DFT results

* rhombohedral ordered Sn0.25Si0.75 [R-3m]: DFT (PBEsol) (remark: without LO-TO splitting) ω_max(Γ) 475 1/cm
* W2MoPt [P4/mmm]: DFT (PBEsol) (remark: without LO-TO splitting) ω_max(Γ) 223 1/cm
* tetragonal Pt2RhAl [P4/mmm]: MACE-MPA-0 (machine-learned potential) (remark: without LO-TO splitting) ω_max(Γ) 217 1/cm
* tetragonal AgAuIn4 [P4/mmm]: DFT (PBEsol) (remark: without LO-TO splitting) ω_max(Γ) 151 1/cm
* orthorhombic Cr2Mn [Cmcm], +0.8% biaxial strain in the (010) plane: CHGNet 0.3.0 (machine-learned potential) (remark: without LO-TO splitting) ω_max(Γ) 198 1/cm
* FeNi2ZnN [P4/mmm]: r2SCAN meta-GGA (remark: without LO-TO splitting) ω_max(Γ) 692 1/cm
* AcSCl [F-43m], -1% biaxial strain in the (111) plane: HSE06 hybrid DFT (remark: without LO-TO splitting) ω_max(Γ) 224 1/cm
* monoclinic CuNiGe3O8 [Cm]: PET-OMat-S (machine-learned potential) (remark: without LO-TO splitting) ω_max(Γ) 699 1/cm
* ScAu4Al [F-43m]: r2SCAN meta-GGA (remark: without LO-TO splitting) ω_max(Γ) 247 1/cm
* monoclinic ordered Sn0.75Ge0.25S [Pm]: DFT-LDA (remark: without LO-TO splitting) ω_max(Γ) 293 1/cm
* Mg2SnZnO4 [Pmm2]: rVV10 (remark: without LO-TO splitting) ω_max(Γ) 514 1/cm
* HfZrB4 [P6/mmm]: HSE06 hybrid DFT (remark: without LO-TO splitting) ω_max(Γ) 827 1/cm
* Ti4Ga2CN [P-3m1]: DFT (PBEsol) (remark: without LO-TO splitting) ω_max(Γ) 674 1/cm
* Pb2ZrTiO6 [Cm], -4.5% biaxial strain in the (010) plane: HISS (remark: without LO-TO splitting) ω_max(Γ) 861 1/cm
* tetragonal CaMgPt2Al [I-4m2]: optPBE-vdW (remark: without LO-TO splitting) ω_max(Γ) 328 1/cm
* orthorhombic Ca2GeO4 [Fddd]: rigid-ion Morse (force field) (remark: without LO-TO splitting) ω_max(Γ) 911 1/cm